formula, space group, system, method, result
iron arsenide (FeAs₄), No. 20, "point defect V_As, 8c position, (x, y, z) = (0.22, 0.48, 0.7), growth chemical potentials minimizing the defect's E_form", r²SCAN with HSE06 band edges, defect formation energy at the valence band maximum (q = -3) 4.78 eV
actinium manganese iridium oxide (Ac₂MnIrO₈), No. 2, 193Ir Mössbauer effect, r2SCAN, Mössbauer quadrupole splitting of iridium -1.54 mm/s; EFG tensor eigenvalue V_zz for Ir -9.17 ×10²¹ V/m²; η of the EFG at Ir 0.75